Simulation summary

* Ba4Se10Zr3 (I4/mmm): MACE-MPA-0 (machine-learned potential) (remark: without LO-TO splitting) highest zone-center phonon frequency 224 cm-1
* As3Ga6P2Sb (Cm), +3% strain along [001], no Poisson relaxation: PET-MAD-S 1.6 (machine-learned potential) energy relative to the unstrained cell 8.870 meV/atom, uniaxial stress, positive in tension 3.985 GPa
* ordered Cu2PBr0.5Cl0.5 (I-4): PBEsol volume 18.7 Å³/atom
* C14H12O8S4 (P-1), uniaxially strained by +3.6% along [100]: HSE06+D3(BJ) (remark: doubtful) hole mass (harmonic mean over directions) 2.254 m_e